First-principles data

Calculations on ordered Cd0.5Zn0.5Se0.5Te0.5 (R3m) with LDA (remark: doubtful: it includes the strain energy of another functional's geometry) yield a ΔEf of -0.28 eV per atom.